compound, symmetry, functional, remark, ΔE_f [eV per atom]
BaCuSn3, I4mm, DFT-r2SCAN, doubtful: it includes the strain energy of another functional's geometry, -0.4
HfZr3GaSi, C2, PET-MAD-S 1.6 (machine-learned potential), -, -0.7
Bi4SnSiO10, Cm, SCAN, doubtful: it includes the strain energy of another functional's geometry, -1.6
NbVInC, P-3m1, DFT (LDA), doubtful: it includes the strain energy of another functional's geometry, -0.4
Ti2SnN, P63/mmc, PET-OMAD-S (machine-learned potential), -, -1.3
Zr3C, R-3m, r2SCAN+D3(BJ)-ATM, -, -0.5
Sc2CuAgO4, C2/m, SevenNet-0 (machine-learned potential), -, -2.4
CsKAs2F8, C2, DFT-PBEsol, -, -2.4
PdPt3Te7Se, P1, DFT-PBEsol, -, -0.3
Sc2Nb2BiAs, Cmcm, SevenNet-l3i5 (machine-learned potential), -, -0.5
Sc4As2PSe, P4/mmm, DFT-r2SCAN, -, -1.7
K2Se5, C2/m, TM, doubtful: it includes the strain energy of another functional's geometry, -0.6
RbK2Cl3, Immm, PET-OMAD-S (machine-learned potential), -, -2.0
CrRh, P4/mmm, DFT-PBEsol, "doubtful: a missing or small moment may come from starting with too little spin, or none", 0.0
La5YBi2Te4, C2, DFT-r2SCAN, -, -1.6
BaLa2Zn3, P4/mmm, PET-OMAD-S (machine-learned potential), doubtful: it relaxed to a cell whose proportions differ from the given one's by over 8%, -0.3
Sb2SnTeSe4, P1, SevenNet-l3i5+D3(BJ) (machine-learned potential), -, -0.1
SrCaCr2O8, C2/m, DFT-PBEsol, -, -2.4
TaH2, Fm-3m, TM, -, -0.1
Pt5Ag6, C2/m, DFT-r2SCAN, -, 0.0
CaCuBi, F-43m, DFT-r2SCAN, doubtful: it includes the strain energy of another functional's geometry, -0.6
MgTi4InN2, P-6m2, r2SCAN+D3(BJ)-ATM, doubtful: it includes the strain energy of another functional's geometry, -1.1
NbNiSi, Pnma, BEEF-vdW, doubtful: it includes the strain energy of another functional's geometry, -0.7
CeCoSb2, P4/nmm, PET-OMat-S (machine-learned potential), -, -0.6
Au3In2Sb, Cmcm, PET-OMat-S (machine-learned potential), -, -0.2
Sc3RuAl3Sn2, P-62m, vdW-DF-cx, doubtful: it includes the strain energy of another functional's geometry, -0.7
Sn2Si3, I-4m2, PET-OMat-S (machine-learned potential), -, 0.2
Cu7GaSi2, I4/mmm, MACE-MPA-0 (machine-learned potential), -, 0.0
Rb2TeBr4I2, I4/m, DFT-r2SCAN, -, -1.2
CdNbVO6, Amm2, SCAN, doubtful: it includes the strain energy of another functional's geometry, -2.3
Ti4Cu2O, Fd-3m, TM, doubtful: it includes the strain energy of another functional's geometry, -0.9
KBS2, R-3c, DFT-PBEsol, -, -0.9